Calculated properties

Crystal; Space group; Case; Method; Remark; Result
cubic diamond (carbon); -; N substitutional adjacent to a N substitutional, charge +1, D3d symmetry, atom: the other of the defect's two N, with 3 C as neighbours; RPBE at r2SCAN's lattice; -; highest local vibrational mode (LVM) frequency with only this atom allowed to move 925 1/cm
(0001) surface of LaF3; -; reaction La* + 3 F* + 3 CH3SH(g) → La vacancy + La(SCH3)3(g) + 3 HF(g) at a top La atom (originally bonded to 9 F), 1.33 nm² surface cell; rev-vdW-DF2//r2SCAN+rVV10; r2SCAN+rVV10 missed its lab check on which materials etch; energy of the overall reaction per atom removed 8.14 eV
H-covered Si(110); -; "reaction GeH3SiH3(g) + H* → GeH3* + SiH4(g) (exchange with a surface group; the molecule's Ge atom gives one of its own H atoms to the leaving group, and takes the surface's) at a surface Si atom, 1.25 nm² cell"; HSE06-D3(BJ)//r2SCAN+rVV10 with a ωB97M-V cluster correction; "not checked against measurements; the saddle covers only part of the step"; "forward barrier from the adsorbed state 1.54 eV; ΔE‡ relative to separated reactants 1.23 eV; reverse barrier from the adsorbed products 1.74 eV; overall barrier height including desorption, max(Ej − Ei) over all states i and later states j 1.54 eV"
2H-molybdenum(IV) telluride; -; Bi atom occupying a Mo lattice site; r2SCAN+rVV10 with HSE06 band edges; "a charge may not be stable; such peaks were too low in GaN; this method missed its lab check on levels"; PL band maximum ħω_max for radiative capture of a VBM hole in charge state -1 0.48 eV
alpha-Al2O3; R-3c; Si on Al's site next to Zn on Al's site, in its lowest form at each charge; DFT (r2SCAN); "the pair may not be bound; its two charges lie on unlike sites or axes; not checked against measurements"; "(0/2−) thermodynamic transition level above the valence band edge 6.59 eV; rate of change with pressure of ET − EV for the (0/-2) level 41 meV/GPa; pressure coefficient of EC − ε(0/-2) 9 meV/GPa"
cubic yttrium sesquioxide; -; N atom occupying an O lattice site adjacent to a N atom occupying an O lattice site, ground-state configuration in each charge state; DFT (r2SCAN); "depends on the cell's size; its two charges lie on unlike sites or axes; not checked against measurements"; "(4+/3+) thermodynamic transition level above the valence band edge 0.19 eV; rate of change with pressure of ET − EV for the (+4/+3) level -15 meV/GPa; pressure coefficient of EC − ε(+4/+3) 42 meV/GPa"
MgZnO2; #26; N atom occupying an O lattice site, chemically ordered alloy, host site 2a with 2 Mg/2 Zn coordination, d_avg = 1.98 Å; DD-RSH-CAM; -; "dNN(N–O) at q = +5 1.22 Å; N displacement from the ideal lattice site, charge state +5 1.66 Å; dNN(N–O) at q = +4 1.32 Å; N displacement from the ideal lattice site, charge state +4 1.60 Å; dNN(N–O) at q = +3 1.23 Å; N displacement from the ideal lattice site, charge state +3 0.76 Å"
bilayer of MoSiGeN4 (N-Si-N-Mo-N-Ge-N from the bottom) on WSi2N4 with its upper layer shifted 7/12 of the cell's long diagonal from AbBcBbA AbBcBbA stacking; -; sites lettered from the bottom, anions in capitals, strained to a common lattice, AbBcBbA BcCaCcB is at 1/3; r2SCAN+rVV10; not checked against measurements; "E − E(AbBcBbA BcCaCcB) 7.45 meV per unit cell; vertical distance between the nearest atomic planes of adjacent layers 3.040 Å; electrostatic potential step Δφ across the slab (vacuum above minus below) -672.8 mV"
indium gallium oxide (amorphous, 1 In per 5 Ga); -; "In atom (bonded to 5 O; 2.59 Å from the defect) at an O vacancy holding one H (charge +1; as H on metal; the missing O was bonded to 1 In and 2 Ga; nearest metals Ga at 1.7 Å, Ga at 1.8 Å, In at 2.6 Å, Ga at 3.3 Å and In at 3.7 Å)"; LAK on r2SCAN geometries; "such values missed their lab check, which had only other elements; a learned potential made the glass"; C_Q (e²qQ/h) of ¹¹⁵In -268 MHz
indium zinc oxide (amorphous, 1 In per 1 Zn); -; O atom (bonded to 2 In and 2 Zn at 1.98 to 2.31 Å), non-defective cell, melt-quench realization 5; DFT (r2SCAN); "such values missed their lab check; a learned potential made the glass"; "C_Q(¹⁷O) 1.70 MHz; asymmetry parameter η of the electric field gradient tensor 0.57"
amorphous In2O3; -; "12 O atoms (those within 4 Å of the defect) at interstitial H (charge -1; as H on metal; nearest metals In at 1.9 Å, In at 2.0 Å, In at 2.8 Å, In at 3.3 Å and In at 3.6 Å)"; DFT (r2SCAN); "not checked against measurements; a learned potential made the glass; usually not the lowest form at this charge; without the cell's charged background, about 0.2 eV higher per unit of positive charge"; mean initial-state O 1s core-level shift (CLS) in binding energy vs. the same atoms without the defect -0.15 eV
am-Ga2O3; -; "Ga atom (bonded to 6 O; 3.18 Å from the defect) at an O vacancy holding one H (charge -1; as H on metal; the missing O was bonded to 3 Ga; nearest metals Ga at 1.7 Å, Ga at 1.7 Å, Ga at 2.0 Å, Ga at 3.3 Å and Ga at 3.3 Å)"; DFT (r2SCAN); "such values missed their lab check; a learned potential made the glass; metals trap two of the electrons"; "quadrupole interaction constant C_Q of the ⁷¹Ga nucleus 15.5 MHz; asymmetry parameter η of the electric field gradient tensor 0.88"
gas-phase electron-impact dissociative ionization SeH(NiPr2) + e⁻ → H⁺ + Se(NiPr2) + 2e⁻; -; -; ωB97M-V//ωB97X-D3(BJ); not checked against measurements; reaction threshold energy from thermochemistry at 0 K 16.05 eV
gallium zinc oxide (amorphous, 2 Ga per 1 Zn); -; "Ga atom (neighbours O at 1.88, 1.92, 1.99 and 2.00 Å; nearest metal Ga at 2.91 Å; 1.65 Å from the defect) with the most spin in its sphere at an O vacancy (charge +1; the missing O was bonded to 2 Ga and 1 Zn; nearest metals Ga at 1.6 Å, Zn at 1.8 Å, Ga at 3.1 Å, Zn at 3.3 Å and Ga at 3.5 Å)"; LAK on r2SCAN geometries; "not checked against measurements; a learned potential made the glass; the isotropic part lacks core polarization; this form is never the stable one in HSE06"; "isotropic ⁶⁹Ga hyperfine interaction A_iso 2251 MHz; principal value of A(⁶⁹Ga) with the smallest magnitude 2195 MHz; principal ⁶⁹Ga HFCC (middle in magnitude) 2199 MHz; ⁶⁹Ga HFC tensor principal value of greatest magnitude 2359 MHz"
chlorine-on-oxygen substitutional defect in amorphous indium-gallium-zinc oxide (In:Ga:Zn molar ratio of 4:2:3); -; -; HSE06 (relaxed in HSE06); "a learned potential made the glass; not checked against measurements; some of the neutral vacancies are shallow in r2SCAN, and may ionise in a larger cell"; standard deviation over sites of the Fermi level, counted upwards from the conduction band minimum, at which the ion takes two electrons and parts into a neutral O vacancy and a distant ion (charge +1) 0.18 eV
SF6 on an unpassivated Si0.5Ge0.5(100) film surface, buckled dimers, primitive (2×2) reconstruction; -; coverage 0.82 per nm², reacted: split into SF3 (on Ge), F (on Ge) and 2 × F (on Si), 3 S-F bonds opened; HSE06-D3//r2SCAN+rVV10; "the same calculation in r2SCAN+rVV10 missed its lab check; one random arrangement of the alloy; other products may be lower"; reaction energy for chemisorption from the gas, with reaction at the surface (negative = exothermic) -7.24 eV
the aqueous equilibrium [Ge(OH)5]⁻ + C2H6O2 ⇌ [Ge(C2H4O2)(OH)3]⁻ + 2 H2O; -; ligand, in any protonation state: ethylene glycol; LC-ωPBE-D3(BJ)/SMD//B3LYP-D4 with no outer waters; not checked against measurements, and ωB97M-V/SMD's mean absolute error on binding constants is 9.3 log units; decadic logarithm of Keq at 25 °C 3.6
CuI + CH3OH → CuH(CH3O)I (gas phase, oxidative addition); -; -; ωB97X-D3(BJ); "a species has a lower, rearranged form; a species is a high-lying triplet, not what would really form"; "reaction entropy change ΔS at 298 K and a pressure of 1 bar -101.1 J/(mol K); ΣZPE(products) − ΣZPE(reactants) -17.9 kJ mol⁻¹"
GaP; P63mc; wurtzite structure; DFT (PBEsol); -; "a-axis length 3.835 Å; c 6.322 Å"
monoclinic hafnium(IV) oxide; #14; Y atom occupying a Hf lattice site adjacent to a Sn atom occupying a Hf lattice site, charge 0, spin 1/2, about C1 symmetry, nucleus: O with 1 Sn at 2.01 Å, 1 Hf at 2.10 Å, 1 O at 2.23 Å and 1 Y at 2.39 Å, 2.23 Å from the atom with the most spin; r2SCAN on HSE06 geometries; -; "CQ(¹⁷O) 6.06 MHz; integrated spin magnetization in the atom's Voronoi volume 0.347 electrons"
CH3NCH2 on Si-terminated Mo5Si3(110); -; -; r2SCAN+rVV10//rev-vdW-DF2; the same calculation in rev-vdW-DF2 missed its lab check on binding energies; "free energy of adsorption with harmonic vibrational contributions at 200 °C and 10 Pa -1.02 eV; free energy of adsorption with harmonic vibrational contributions at 300 °C and 10 Pa -0.73 eV; free energy of adsorption with harmonic vibrational contributions at 400 °C and 10 Pa -0.44 eV"
α-cristobalite SiO2(101) with 4.9 single silanols per nm²; -; "O atom (in a molecule with no bond to the surface; bonded to P; accepting 2 H bonds from O) of intact adsorbed PO(OMe)3, coverage 0.61 per nm²"; r2SCAN ΔSCF on r2SCAN+rVV10 geometries; its lab check passed, but had no case like this; "binding energy Eb of the oxygen 1s level with respect to the vacuum level of the surface without adsorbates (calibrated to one measured line) 537.53 eV; O 1s binding energy shift relative to the substrate peak -0.44 eV; initial-state part of BE(O 1s) − BE(substrate O 1s) -0.37 eV; O 1s core-level shift from the substrate line (final-state part only) -0.07 eV"
gallium zinc oxide (amorphous, 1 Ga per 1 Zn); -; "O atom (neighbours Ga at 1.85 Å (which has 3 O), Ga at 1.88 Å (4 O), Zn at 1.92 Å (3 O); 2.8 Å from the defect) at an O vacancy (charge 0; the missing O was bonded to 2 Ga and 2 Zn; nearest metals Zn at 1.7 Å, Ga at 1.8 Å, Ga at 1.8 Å, Zn at 2.6 Å and Zn at 3.1 Å), broadened by 1 eV, energy scale aligned to the experimental peak of ZnO"; r2SCAN with a full core hole; "not checked against measurements; a learned potential made the glass"; "O K-edge absorption cross section at the 1st of 4 peaks 1.12 Mb; oxygen K-edge photoabsorption cross section at peak 2 of 4 0.85 Mb; peak absorption cross section σ_peak at the oxygen K edge (3rd peak out of 4) 0.50 Mb; absolute height of the 4th of 4 oxygen K-edge XAS peaks 0.46 Mb"
bare rutile TiO2(110); -; "Ti atom (in Cl3Ti; bonded to 3 Cl, and to 3 O of the surface) of the adsorbed product of the step TiCl4 → TiCl3* + Cl*, coverage 0.87 per nm²"; r2SCAN+rVV10; the product may have lower forms; "shortest Ti-Cl bond distance 2.18 Å; longest Ti-Cl bond distance 2.45 Å; shortest Ti–O_surf bond distance 1.88 Å; longest adsorbate–surface Ti–O bond 2.24 Å; height relative to the topmost heavy atom of the surface before adsorption 0.9 Å"
gaseous W(CO)5(PMe3); -; name: pentacarbonyl(trimethylphosphine)tungsten; binary-encounter-Bethe (BEB) theory on Hartree-Fock orbitals with an ωB97M-V threshold; not checked against measurements; "electron-impact total ionization cross section (TICS) at 50 eV 27.4 Å²; electron-impact total ionization cross section (TICS) at 70 eV 29.7 Å²; electron-impact total ionization cross section (TICS) at 100 eV 29.6 Å²; electron-impact total ionization cross section (TICS) at 200 eV 24.3 Å²; electron-impact total ionization cross section (TICS) at 500 eV 14.6 Å²; electron-impact total ionization cross section (TICS) at 1000 eV 8.98 Å²"
Ta4N5; I4/m; Zn on Ta's site; PBEsol on r2SCAN geometries; not checked against measurements; solution energy of Zn relative to bulk Zn and bulk Ta 3.29 eV
Cl2-induced oxidation in water of the In–As linkage in an In(OH)2(H2O)–AsH2 cluster representing InAs; -; 3 additional explicit water molecules, 1 M etchant, stepwise oxidation; ωB97M-V/SMD//B3LYP-D4; "this method missed its lab check; includes the metal's uptake of water; the metal may hold too few waters"; "Gibbs energy of the first intermediate relative to the separated reactants (with the bond whole and a new group other than water on the metal after the oxidant has split, 25 °C) -258.1 kJ/mol; Gibbs energy of the second intermediate relative to the separated reactants (with the bond whole and a new group other than water on the metal after the oxidant has split, 25 °C) -253.4 kJ/mol"
structurally amorphous Ti48Al12O40; -; rapidly cooled from the liquid state; r2SCAN on PBEsol geometries; a learned potential made the glass; DOS at EF 0.50 states/(eV atom)
vanadium disilicide (VSi2); #180; B interstitial defect, B at the most stable site, with 4 Si and 4 V neighbors, relative to α-rhombohedral boron; r2SCAN+rVV10 on rescaled r2SCAN geometries; not checked against measurements; energy of solution ΔE_sol (ZPE not included) 1.33 eV
Ti on Si's site near the interface of Si4O5N2 on Si(001); -; 1.5 Å into the amorphous Si4O5N2 from interface 2, at a site bonded to 1 N + 3 O; hybrid DFT (HSE06); one site in one model; "net magnetic moment (spin only) in charge state 0 0.00 μB; d_min of the Ti atom (bond to O, q = 0) 1.749 Å; intrinsic atomic orbital (IAO) partial charge of Ti in charge state 0 1.51 e"
single Pd adatom at a triangular-microfacet step edge (B step) on the (111) face of Ir; -; -; transition-state theory on PBEsol with r2SCAN+rVV10's prefactor; the same calculation in r2SCAN+rVV10 missed its lab check on barriers; "jump rate per path parallel to the step at its foot, 25 °C 2.7 s⁻¹; jump rate per path parallel to the step at its foot, 100 °C 630 s⁻¹; jump rate per path parallel to the step at its foot, 250 °C 320000 s⁻¹; jump rate per path parallel to the step at its foot, 400 °C 1e+07 s⁻¹"
near-interface N dangling bond back-bonded to three Ga atoms in HfO₂/GaN(0001); -; 1.2 Å into the GaN from interface 2, the N face, (000-1), of GaN against HfO2, total charge 0, reaction: N• + H2 → N-H + H; hybrid DFT (HSE06); "one path at one site in one model; the released atom ends up bonded, not free; not checked against measurements"; "ΔEIS vs. DB⁰ + H2(g) 0.99 eV; ΔETS vs. DB⁰ + H2(g) 1.21 eV"